{"formula": "H/Ge(110) (H-capped everywhere but the reacting site)", "case": "band of the antisymmetric Si-H stretch of SiH3 bonded to Ge (2 modes per cell) at the reacting site after the step SiH4(g) → SiH3* + H* (at two bonded surface atoms (bare Ge and bare Ge)), 1.4 nm² cell", "xc": "PBEsol", "remark": "not checked against measurements; the product may have lower forms", "infrared intensity per cell for polarization perpendicular to the surface [km/mol]": 2.0}